Computed values

r2SCAN+rVV10 run on C11H16O5 (#2) finished: electrons per atom (filled shells, C 2p) = 2.7, band centre from the valence band top (filled shells, C 2p) = -5.00 eV, electrons per atom (filled shells, H 1s) = 0.7, band centre from the valence band top (filled shells, H 1s) = -4.83 eV, electrons per atom (filled shells, O 2p) = 4.4, band centre from the valence band top (filled shells, O 2p) = -3.65 eV
r2SCAN+rVV10 run on Mg3BiSb (#11) finished: electrons per atom (filled shells, Sb 5p) = 5.0, band centre from the valence band top (filled shells, Sb 5p) = -3.00 eV
DFT (r2SCAN) run on Ca2Pt5Si2 (#123) finished: electrons per atom (filled shells, Pt 5d) = 9.1, band centre from the Fermi level (filled shells, Pt 5d) = -3.52 eV, electrons per atom (filled shells, Si 3p) = 3.0, band centre from the Fermi level (filled shells, Si 3p) = -4.45 eV
DFT (r2SCAN) run on LaYGe (I4/mmm) finished: electrons per atom (filled shells, Ge 4s) = 1.4, band centre from the Fermi level (filled shells, Ge 4s) = -8.03 eV, electrons per atom (filled shells, Ge 4p) = 3.2, band centre from the Fermi level (filled shells, Ge 4p) = -1.83 eV
DFT (r2SCAN) run on Bi3TiTaO9 (P21) finished: electrons per atom (filled shells, Bi 6s) = 1.8, band centre from the valence band top (filled shells, Bi 6s) = -8.04 eV, electrons per atom (filled shells, Bi 6p) = 1.3, band centre from the valence band top (filled shells, Bi 6p) = -3.61 eV, electrons per atom (filled shells, Ti 3d) = 2.0, band centre from the valence band top (filled shells, Ti 3d) = -3.16 eV
DFT (r2SCAN) run on LaIr3Sn2 (#191) finished: electrons per atom (filled shells, Sn 5s) = 1.3, band centre from the Fermi level (filled shells, Sn 5s) = -8.60 eV, electrons per atom (filled shells, Sn 5p) = 2.6, band centre from the Fermi level (filled shells, Sn 5p) = -4.08 eV
r2SCAN+rVV10 run on CdAl2Cl8 (#7) finished: electrons per atom (filled shells, Cd 4d) = 10, band centre from the valence band top (filled shells, Cd 4d) = -6.85 eV, electrons per atom (filled shells, Al 3p) = 1.5, electrons per atom (filled shells, Cl 3p) = 5.5, band centre from the valence band top (filled shells, Cl 3p) = -1.60 eV
r2SCAN+rVV10 run on C14H13NOS (#4) finished: electrons per atom (filled shells, N 2p) = 3.5, band centre from the valence band top (filled shells, N 2p) = -3.08 eV, electrons per atom (filled shells, S 3p) = 3.7, band centre from the valence band top (filled shells, S 3p) = -3.05 eV
DFT (r2SCAN) run on Zr9Re4P (#194) finished: electrons per atom (filled shells, Zr 4d) = 3.0, band centre from the Fermi level (filled shells, Zr 4d) = -1.87 eV, electrons per atom (filled shells, Re 5d) = 5.9, band centre from the Fermi level (filled shells, Re 5d) = -2.72 eV, electrons per atom (filled shells, P 3p) = 3.8, band centre from the Fermi level (filled shells, P 3p) = -4.25 eV
DFT (r2SCAN) run on NaLa3SiS7 (#173) finished: electrons per atom (filled shells, La 5d) = 1.7, electrons per atom (filled shells, La 4f) = 0.2, band centre from the valence band top (filled shells, La 4f) = -1.24 eV, electrons per atom (filled shells, Si 3p) = 2.2, electrons per atom (filled shells, S 3p) = 4.8, band centre from the valence band top (filled shells, S 3p) = -1.85 eV
DFT (r2SCAN) run on Ca3Rh7B2 (#166) finished: electrons per atom (filled shells, Rh 4d) = 8.4, band centre from the Fermi level (filled shells, Rh 4d) = -2.41 eV, electrons per atom (filled shells, B 2p) = 2.3, band centre from the Fermi level (filled shells, B 2p) = -4.35 eV
DFT (r2SCAN) run on BaPtRhO6 (P312) finished: electrons per atom (filled shells, O 2p) = 4.9, band centre from the valence band top (filled shells, O 2p) = -3.50 eV
DFT (r2SCAN) run on Ni2W(CN)8 (#140) finished: electrons per atom (filled shells, Ni 3d) = 8.4, band centre from the valence band top (filled shells, Ni 3d) = -2.14 eV, electrons per atom (filled shells, W 5d) = 4.7, band centre from the valence band top (filled shells, W 5d) = -4.64 eV, electrons per atom (filled shells, C 2p) = 2.4, band centre from the valence band top (filled shells, C 2p) = -4.88 eV
DFT (r2SCAN) run on Gd2Hf2O7 (C2/m) finished: electrons per atom (filled shells, Gd 5d) = 1.2, band centre from the valence band top (filled shells, Gd 5d) = -2.19 eV, electrons per atom (filled shells, Gd 4f) = 7.1, band centre from the valence band top (filled shells, Gd 4f) = -1.84 eV, electrons per atom (filled shells, Hf 5d) = 1.8, band centre from the valence band top (filled shells, Hf 5d) = -2.39 eV
r2SCAN+rVV10 run on MgMoTeO6 (#18) finished: electrons per atom (filled shells, Mo 4d) = 3.4, band centre from the valence band top (filled shells, Mo 4d) = -4.11 eV, electrons per atom (filled shells, Te 5s) = 1.4, band centre from the valence band top (filled shells, Te 5s) = -7.55 eV, electrons per atom (filled shells, Te 5p) = 1.8, band centre from the valence band top (filled shells, Te 5p) = -4.15 eV
DFT (r2SCAN) run on Ca3Co3N5 (#2) finished: electrons per atom (filled shells, Co 3d) = 7.3, band centre from the Fermi level (filled shells, Co 3d) = -3.57 eV, electrons per atom (filled shells, N 2p) = 4.5, band centre from the Fermi level (filled shells, N 2p) = -4.07 eV